DFT results

Compound, Space group, System, Theory, Remark, Result
Te4Sb3AsCl4, Cm, -1% biaxial strain in the (001) plane, rVV10, -, longest Te bond length in the first coordination shell 3.073 Å; lattice strain perpendicular to the (001) planes 1.008 %
CdZnTe2, Pmm2, -2% biaxial strain in the (001) plane, HSE06 hybrid DFT, -, longest Te bond length in the first coordination shell 2.813 Å; lattice strain perpendicular to the (001) planes 2.300 %
Al2ZnSeTe3, "P1, triclinic", under uniaxial strain of -1.5% in the [001] direction, r2SCAN meta-GGA, -, longest Te bond length in the first coordination shell 2.659 Å; average transverse strain 0.391 %
ordered BaSe0.25Te0.75, "Pmmm, orthorhombic", -0.8% (001) biaxial strain, r2SCAN meta-GGA, -, longest Te bond length in the first coordination shell 3.568 Å; lattice strain perpendicular to the (001) planes 0.588 %
YNaSeTe, "I2_12_12_1, orthorhombic", +0.8% (001) biaxial strain, r2SCAN meta-GGA, -, longest Te bond length in the first coordination shell 3.160 Å; lattice strain perpendicular to the (001) planes -1.780 %
TeSe3O, "P1, triclinic", -, HSE06 hybrid DFT, doubtful: two programs disagree under PBEsol, longest Te bond length in the first coordination shell 2.663 Å
HfTeSe, C2/m, +0.75% biaxial strain in the (100) plane, r2SCAN+D3(BJ), -, longest Te bond length in the first coordination shell 2.896 Å; lattice strain perpendicular to the (100) planes -0.350 %
CuAlSTe, Cc, +3% biaxial strain in the (001) plane, r2SCAN meta-GGA, -, longest Te bond length in the first coordination shell 2.633 Å; lattice strain perpendicular to the (001) planes -3.539 %
Li2GeSe2Te, "Imm2, orthorhombic", -1.5% (001) biaxial strain, r2SCAN meta-GGA, -, longest Te bond length in the first coordination shell 2.864 Å; lattice strain perpendicular to the (001) planes 1.737 %
V2MoTe6, C2/m, -0.75% uniaxial strain along [010], r2SCAN+D3(BJ), -, longest Te bond length in the first coordination shell 2.828 Å; average transverse strain 0.140 %
Hg2Cd4S3TeSe2, "Cm, monoclinic", -2.4% (001) biaxial strain, r2SCAN meta-GGA, -, longest Te bond length in the first coordination shell 2.798 Å; lattice strain perpendicular to the (001) planes 2.148 %
Mg3Te2S, Cc, at 1.5 GPa, r2SCAN meta-GGA, -, longest Te bond length in the first coordination shell 2.777 Å; (V − V0)/V0 -3.173 %
HgAu2SiS3Te, "Cm, monoclinic", +0.75% (001) biaxial strain, r2SCAN meta-GGA, -, longest Te bond length in the first coordination shell 2.990 Å; lattice strain perpendicular to the (001) planes -0.969 %
Al2BeTe3Se, "P1, triclinic", under uniaxial strain of +3% in the [100] direction, r2SCAN meta-GGA, -, longest Te bond length in the first coordination shell 2.651 Å; average transverse strain -0.887 %
ordered Cd0.6Zn0.4Se0.4Te0.6, "Imm2, orthorhombic", -2% (010) biaxial strain, HSE06 hybrid DFT, -, longest Te bond length in the first coordination shell 2.791 Å; lattice strain perpendicular to the (010) planes 1.801 %
ordered AuGaTe1.5Se0.5, "C2, monoclinic", -2.4% (001) biaxial strain, r2SCAN meta-GGA, -, longest Te bond length in the first coordination shell 2.733 Å; lattice strain perpendicular to the (001) planes 2.647 %
AuAgN4Te2, "P-1, triclinic", under uniaxial strain of -0.75% in the [010] direction, HSE06+D3, -, longest Te bond length in the first coordination shell 2.680 Å; average transverse strain 0.146 %
PtSnS2Te2, "P2/m, monoclinic", under uniaxial strain of -2.4% in the [100] direction, r2SCAN+D3(BJ), -, longest Te bond length in the first coordination shell 2.850 Å; average transverse strain 0.399 %
PtTe5, "Cmmm, orthorhombic", at 4.5 GPa, r2SCAN+rVV10, -, longest Te bond length in the first coordination shell 3.195 Å; (V − V0)/V0 -9.007 %
manganese telluride, "Cmc2_1, orthorhombic", under uniaxial strain of +2.4% in the [100] direction, DFT (PBEsol), -, longest Te bond length in the first coordination shell 2.672 Å
monoclinic arsenic telluride, -, -1% (001) biaxial strain, HSE06+D3, -, longest Te bond length in the first coordination shell 3.270 Å; lattice strain perpendicular to the (001) planes 0.674 %
arsenopyrite-type FeAsTe, -, under uniaxial strain of -2% in the [010] direction, HSE06 hybrid DFT, -, longest Te bond length in the first coordination shell 2.652 Å; average transverse strain 0.259 %
marcasite FeTe2, Pnnm, at 1.5 GPa, r2SCAN meta-GGA, -, longest Te bond length in the first coordination shell 2.553 Å; (V − V0)/V0 -1.478 %
Zn4BeSeTe4, "Imm2, orthorhombic", +0.75% (001) biaxial strain, r2SCAN meta-GGA, -, longest Te bond length in the first coordination shell 2.655 Å; lattice strain perpendicular to the (001) planes -0.797 %